{"formula": "Ga2O3 with an amorphous structure", "case": "O atom (neighbours Ga at 1.85 Å (which has 5 O), Ga at 1.87 Å (4 O), Ga at 1.92 Å (5 O)), defect-free, quenched sample 3", "xc": "HSE06 ΔSCF on r²SCAN geometries", "remark": "not checked against measurements; a learned potential made the glass", "XPS chemical shift ΔE_b of the O 1s level relative to its mean in the defect-free film [eV]": -0.21}
{"formula": "indium-doped wurtzite GaN (16.7% of cation sites)", "case": "stress-free, one quasi-random Ga40In8N48 cell, single domain", "xc": "DFT (r2SCAN)", "remark": "not checked against measurements", "elastic stiffness constant C11 [GPa]": 329, "elastic stiffness constant C12 [GPa]": 128, "elastic stiffness constant C13 [GPa]": 96, "elastic stiffness constant C33 [GPa]": 358, "elastic stiffness constant C44 [GPa]": 87}
{"formula": "Al–N bond cleavage in Al(OH)2(H2O)-NHAl(OH)2(H2O) (a cluster model of AlN) by HF2⁻ in aqueous solution", "case": "3 further explicit waters, etchant at 1 mol/L, a path on which the metal first binds the new group", "xc": "DLPNO-CCSD(T)/CBS//B3LYP-D4 plus ωB97M-V/SMD solvation", "remark": "this method missed its lab check; the change with temperature is unreliable; the metal has fewer neighbors than in many solids, so may react far more easily than its film; the metal may hold too few waters; ωB97M-V's barriers on metals are below measured ones; forms with a further bridge, which can be much lower, were left out", "log₁₀(k_TST/s⁻¹) per bond (80 °C, [etchant] = 1 M)": 5.4}
{"formula": "InGaZnO4 with an amorphous structure", "case": "In atom (neighbours O at 2.10, 2.11, 2.15, 2.20 and 2.27 Å; nearest metal Zn at 3.03 Å; 4.53 Å from the defect) at an O vacancy (charge +1; the missing O was bonded to 2 Ga and 1 Zn; nearest metals Ga at 1.7 Å, Zn at 1.9 Å, In at 2.8 Å, Ga at 2.8 Å and In at 3.4 Å)", "xc": "DFT (r2SCAN)", "remark": "not checked against measurements; a learned potential made the glass; this method's Ga and In couplings were 30 to 70% too small in two measured radicals; the isotropic part lacks core polarization; this form is never the stable one in HSE06", "A_iso(¹¹⁵In) [MHz]": 125, "smallest-magnitude principal value of the ¹¹⁵In hyperfine tensor [MHz]": 122, "principal value of A(¹¹⁵In) with the second-largest magnitude [MHz]": 123, "A_max(¹¹⁵In) (hyperfine principal value of largest magnitude) [MHz]": 131}
{"formula": "one Mo atom on an ideal, vacancy-free InSe ML membrane (freestanding)", "case": "at its deepest site", "xc": "r²SCAN+rVV10", "distance from the sheet's mid-plane [Å]": 0.00, "Bader charge on the Mo atom [e]": 0.12, "μ_Mo (Hirshfeld) [μ_B]": 1.54, "net spin magnetization [μ_B]": 2, "closest Mo–In distance [Å]": 2.76}
{"formula": "the gas-phase dissociative ionization e⁻ + TaH2 → TaH⁺ + H + 2 e⁻", "xc": "B2GP-PLYP-D3(BJ)//ωB97X-D3(BJ)", "remark": "not checked against measurements; a ground state's spin is unsure", "0 K thermochemical threshold energy [eV]": 9.92}
{"formula": "reaction TaCl* → Ta* + Cl* on N-terminated ε-TaN(10-11)", "xc": "rev-vdW-DF2", "remark": "this method puts whole depositions too far uphill", "Δ_rE for separately adsorbed species [eV]": 0.49}
{"formula": "wurtzite ZnO", "sg": "P63mc", "case": "interstitial O, charge +1, spin 1/2, about C1 symmetry, nucleus: Zn with 4 O at 1.91 to 2.07 Å, 2.07 Å from the atom with the most spin", "xc": "hybrid DFT (HSE06)", "quadrupole coupling constant of ⁶⁷Zn [MHz]": 41.0, "electric field gradient asymmetry parameter": 0.15, "net unpaired spin inside the atomic Voronoi polyhedron [electrons]": 0.011, "l = 0 projected spin population in the atom's PAW sphere [electrons]": -0.002, "p-projected spin magnetization within the atom's PAW sphere [electrons]": 0.003, "d-orbital spin population in the atom's PAW sphere [electrons]": 0.010}
{"formula": "a-HfO2 with an OH site density of 6.7 sites/nm²", "case": "reaction O-H* + Hf(MeCp)2Me(OMe) → O-Hf(MeCp)2(OMe)* + CH4 (Hf(MeCp)2Me(OMe) = methoxo(methyl)bis(methylcyclopentadienyl)hafnium) at a full inhibitor layer of butanethiol (bound by BuSH + OH* → C4H9S* + H2O; 3.3 per nm²), less one molecule per cell,, 1.19 nm² cell", "xc": "rev-vdW-DF2//r²SCAN+rVV10", "remark": "not checked against measurements; one patch of a glass that a learned potential made", "TS energy relative to separated reactants [eV]": -0.18, "activation barrier from the adsorbed state [eV]": 0.66, "shift of the transition-state energy by the inhibitor, inhibited less uninhibited surface, each at its best site [eV]": 0.23, "ΔE, separated reactants → adsorbed products [eV]": -2.32, "reaction energy from the separated reactants to the separated products [eV]": -2.25}
{"formula": "gaseous SiI(NMe2)2", "case": "name: bis(dimethylamido)iodosilicon", "xc": "ωB97M-V without VV10//ωB97X-D3(BJ)", "permanent dipole moment [D]": 2.92}
{"formula": "gas-phase dissociative ionization e⁻ + BCl(OiPr) → BCl⁺ + OiPr + 2 e⁻", "xc": "r²SCAN-D4//ωB97X-D3(BJ)", "remark": "not checked against measurements", "0 K thermochemical threshold energy [eV]": 13.98}
{"formula": "amorphous In-Ga-Zn oxide (In:Ga:Zn = 1:4:1)", "case": "Ga atom (bonded to 4 O; 2.77 Å from the defect) at an O vacancy (charge +2; the missing O was bonded to 1 In and 2 Ga; nearest metals In at 2.2 Å, Ga at 2.7 Å, Ga at 2.8 Å, In at 3.3 Å and Ga at 3.5 Å)", "xc": "HSE06 on r²SCAN geometries", "remark": "such values missed their lab check; a learned potential made the glass", "nuclear quadrupole coupling constant C_Q of ⁷¹Ga [MHz]": 44.4}
{"formula": "free-standing HfO2 slab (parent phase: polar orthorhombic Pca21, orientation: (001), cation layers: 6)", "case": "polar axis c, 1×2 cell, with 2 × (OH⁻ added on the positive face and H⁺ added on the negative face), doped with 2 In for Hf and 1 O vacancy per 52 Å² cell, dopants in the outermost cation layer at the polarization's negative face", "xc": "r²SCAN+rVV10", "remark": "not checked against measurements; sensitive to the arrangement of H", "doping-induced change in the vacuum level difference (positive polar surface minus negative polar surface) [eV]": -0.08}
{"formula": "alpha-quartz SiO2", "case": "Zr_Si, charge -1, spin 1/2, about C2 symmetry, nucleus: Si with 4 O at 1.60 to 1.62 Å, 4.96 Å from the atom with the most spin, mean of 2 alike", "xc": "PBEsol on HSE06 geometries", "remark": "a lower, rearranged state exists; the isotropic part lacks core polarization", "isotropic part of the ²⁹Si hyperfine tensor [MHz]": -12.3, "axial component b of the ²⁹Si hyperfine tensor (A∥ = a + 2b) [MHz]": -0.23}
{"formula": "bulk cubic (Fm-3m) ZrO2", "xc": "one-shot HSE06 on r²SCAN+rVV10 orbitals and geometries", "remark": "not checked against measurements", "energy above the bulk monoclinic (P21/c) polymorph [meV per cation]": 174.4}
{"formula": "Ru interstitial in a-Ta2O5", "case": "charge +3, Fermi level at mid-gap, mean over cells' lowest sites", "xc": "HSE06 on r²SCAN geometries", "remark": "not checked against measurements; a learned potential made the glass", "solution energy with a gas-phase Ru atom as reference [eV]": -5.18}